First-principles data

| crystal | method | remark | E_act vs. separately adsorbed reactants [eV] |
|---|---|---|---|
| the reaction cyclo[C(C(C)(CH3))CHCHC(CH2)CHCH]* + O* → cyclo[C(C(C)(CH2))CHCHC(CH2)CHCH]* + OH* on Ru(0001) | rev-vdW-DF2 | this method missed its lab check; the barrier may be too low, as DFT didn't follow the whole path | 1.53 |